crystal & symmetry & case & theory & result \\
\hline
ruthenium & P6₃/mmc & Sn impurity on the (0001) surface, unreconstructed, with the B step (close-packed, with a triangular microfacet), on the vicinal (01-19) surface with terraces 10.5 Å wide on average, between A and B steps in turn, one Sn per 8.1 Å of step, with Sn as an adatom on the terrace, in an fcc hollow & DFT (PBEsol) & height above the unrelaxed terrace 2.17 Å; shortest Sn-Ru distance 2.69 Å \\
copper & Fm3̄m & Si impurity on the (111) surface, unreconstructed, with the B step (close-packed, with a triangular microfacet), on the vicinal (332) surface with terraces 11.7 Å wide, one Si per 7.6 Å of step, with Si as an adatom on the terrace, in an fcc hollow & DFT (PBEsol) & height above the unrelaxed terrace 1.65 Å; shortest Si-Cu distance 2.28 Å \\